Simulation summary

## slab model of the monoclinic HfO2 (010) surface (P21/c, free-standing, 6 cation layers), per face and per 26 Å² cell: 2 O exchanged, each for 2 F
HSE06 on r2SCAN+rVV10 geometries results
remark: not checked against measurements
specific surface energy (mean of both faces, relative to the crystal and free HF and H2O at 0 K): -1.1 J/m2
formation energy relative to bulk monoclinic P21/c and gas-phase HF and H2O at 0 K: -291.1 meV per cation
E_sub per substitution of 2 F for one O on the pristine slab, using HF and producing H2O (negative when energetically favoured): -2.050 eV
magnitude of the vacuum potential step across the slab: 0.00 eV
ΔIP vs. bare film (bulk VBM reference, mean of both surfaces): 0.91 eV

## free-standing (01-12)-cut membrane of corundum-structured Al2O3 (R-3c) comprising 8 cationic layers, indexed with a = 4.8 Å, b = 4.8 Å, c = 13.0 Å, coverage of 1 HCl per 24 Å² on each surface
LDA on r2SCAN+rVV10 geometries results
remark: not checked against measurements
specific surface energy (mean of both faces, relative to the crystal and free HCl at 0 K): 0.6 J/m2
excess energy over the bulk corundum-type α phase (space group R-3c) and isolated HCl at 0 K: 120.5 meV per cation
integral adsorption energy per HCl, starting from the uncovered film (negative for exothermic uptake): -2.122 eV

## a free-standing (001) film of 6 cation layers cut from tetragonal (P42/nmc) ZrO2, indexed on a 3.6 × 3.6 × 5.2 Å cell, bare
HSE06 on r2SCAN+rVV10 geometries results
remark: not checked against measurements
specific surface energy (mean of both faces): 1.3 J/m2
energy with respect to the bulk monoclinic (P21/c) phase: 437.6 meV per cation
energy of the parent bulk crystal relative to the bulk monoclinic (P21/c) phase: 95.3 meV per cation
magnitude of the vacuum potential step across the slab: 0.00 eV

## freestanding (100)-oriented rutile TiO2 (P42/mnm) film 8 cation layers thick, no adsorbates
r2SCAN on r2SCAN+rVV10 geometries results
remark: not checked against measurements
specific surface energy (mean of both faces): 0.9 J/m2
magnitude of the vacuum potential step across the slab: 0.01 eV

## free-standing (010) slab of polar orthorhombic (Pca21) Hf0.5Zr0.5O2 with 6 cation layers, c as the polar axis, Hf layers alternating with Zr layers, each surface carrying 2 adsorbed H2O per 27 Å²
HSE06 on r2SCAN+rVV10 geometries results
remark: the same calculation in r2SCAN+rVV10 missed its lab check
specific surface energy (mean of both faces, relative to the crystal and free H2O at 0 K): 0.0 J/m2
integral adsorption energy per H2O, starting from the uncovered film (negative for exothermic uptake): -1.539 eV

## a free-standing (11-20) film of 7 cation layers cut from wurtzite (P63mc) GaN, bare
r2SCAN on r2SCAN+rVV10 geometries results
remark: not checked against measurements
specific surface energy (mean of both faces): 2.0 J/m2
energy difference ΔE relative to the bulk P63mc wurtzite polymorph: 501.3 meV per cation
magnitude of the vacuum potential step across the slab: 0.00 eV

## (001)-oriented freestanding β-Ga2O3 (C2/m) film 8 cation layers thick, pristine surface, indexed using lattice parameters 12.2, 3.0 and 5.8 Å
PBEsol on r2SCAN+rVV10 geometries results
remark: not checked against measurements
specific surface energy (mean of both faces): 1.4 J/m2
energy relative to the bulk β (C2/m) phase: 206.6 meV per cation
magnitude of the vacuum potential step across the slab: 0.00 eV

## W (Im-3m), (5 4 -1) surface, unreconstructed, vicinal to (110)
LDA on rescaled PBEsol geometries results
remark: not checked against measurements
specific surface energy: 3.8 J/m2